Q: What does DFT-HSE06 give for Li substituting for Hf in AlB2-type HfB2 (space group P6/mmm) (1 in 8)?
A: The density of electronic states g(E) within roughly 0.4 eV on either side of the Fermi level is 0.113 states/eV per atom.

Task: estimate the DFT-r2SCAN result for a V(Y)[0] center in AlPd₆Y (space group P4/mmm) (supercell of 32 atoms).
Answer: density of electronic states g(E) within roughly 0.4 eV on either side of the Fermi level 0.727 states/eV per atom

Q: What does HSE12s give for CuNiRu₂ (space group P4/mmm)?
A: The density of electronic states g(E) within roughly 0.4 eV on either side of the Fermi level is 0.757 states/eV per atom.

Task: estimate the r²SCAN+rVV10 result for HfCr3C2N2 (space group P-1).
Answer: density of electronic states g(E) within roughly 0.4 eV on either side of the Fermi level 0.492 states/eV per atom